Calculated properties

Hf2ZrSe4Te2 (space group P3m1, #156) was studied in rev-vdW-DF2, where its volume equals 26.5 Å³/atom.

Within r2SCAN+rVV10, Pb3Si4C3Ge4 (space group R3m) is found to have a density of 6.595 g/cm³, a mean distance to the nearest neighbour of 2.229 Å, a lattice constant a of 3.341 Å, a lattice constant c of 82.88 Å and a mean distance from the Pb site to its first shell of neighbours of 3.024 Å.

TiNbS4 (titanium niobium sulfide) (space group P-4m2, #115) was studied in PBE, where its density of states within about 0.2 eV of the Fermi level equals 0.671 states/eV per atom, its spin polarisation near the Fermi level equals 92.44 % and its largest spin moment on one atom equals 0.552 μB.

Ge3Si (space group P3m1, #156) (-1.5% biaxial strain in the (0001) plane) was studied in r2SCAN, where its strain normal to the (0001) plane equals 0.441 %.

Within LDA, LiSbSe2 (space group R-3m, #166) is found to have a mean electron mass of 0.16 m_e.

moissanite-6H (SiC) (started as P63mc (form 2)) was studied in LDA (remark: doubtful: it includes the strain energy of another functional's geometry), where its energy relative to the P-6m2 structure equals -2105 meV/atom.

intermetallic VFe2Al (space group Fm-3m, #225) was studied in PBE, where its longitudinal speed of sound in a polycrystal equals 7.705 km/s, its transverse speed of sound in a polycrystal equals 4.509 km/s and its elastic Debye temperature equals 657.9 K.

Within PBE+D3(BJ), Ga2SeS (space group P3m1, #156) (at 4.5 GPa) is found to have a mean electron mass of 0.34 m_e.